Computed values

Task: estimate the LAK ΔSCF on r²SCAN geometries result for a Zn atom (with a share of the trapped electrons; neighbours O at 1.92, 1.93 and 2.03 Å; nearest metal In at 2.65 Å; 4.23 Å from the defect) at interstitial H (charge -1; as a hydroxyl; nearest metals Ga at 2.5 Å, Zn at 2.6 Å, Zn at 2.7 Å, In at 2.7 Å and Zn at 2.8 Å) in amorphous InGaZnO₄ generated with a cooling rate of 270 K/ps (remark: not checked against measurements; a learned potential made the glass; it may ionize in a larger cell; metals trap two of the electrons, and in HSE06 such forms are almost never as stable as charge +1; includes a lasting rearrangement of the glass; without the cell's charged background, about 0.2 eV higher per unit of positive charge).
Answer: core-level Zn 2p binding-energy shift (relative to its element's mean in the defect-free film) -0.60 eV